DFT results

trirutile LiFe2F6 (space group P42nm, #102), element: Fe | r2SCAN+U+V (U and V by linear response) | band gap calculated with r²SCAN+U+V 3.12 eV
RbMnBr3 (space group P63/mmc), element: Mn | r2SCAN+U+V (U and V by linear response) | band gap calculated with r²SCAN+U+V 4.34 eV
MnCrCl4 (space group Fdd2, #43), element: Cr | r2SCAN+U+V (U and V by linear response) | band gap calculated with r²SCAN+U+V 3.84 eV
MnNbI4 (space group P-3m1), element: Nb | r2SCAN+U+V (U and V by linear response) | band gap calculated with r²SCAN+U+V 2.69 eV
AlCrVS4 (space group Pmc21, #26), element: Cr | r2SCAN+U+V (U and V by linear response) | band gap calculated with r²SCAN+U+V 1.96 eV
chromium(II) chloride (space group Pnnm, #58), element: Cr | r2SCAN+U+V (U and V by linear response) | band gap calculated with r²SCAN+U+V 4.26 eV
thallium cobalt trichloride (space group Pm-3m, #221), element: Co | r2SCAN+U+V (U and V by linear response) | band gap calculated with r²SCAN+U+V 4.30 eV
cesium vanadium trichloride (space group P63/mmc, #194), element: V | r2SCAN+U+V (U and V by linear response) | band gap calculated with r²SCAN+U+V 5.96 eV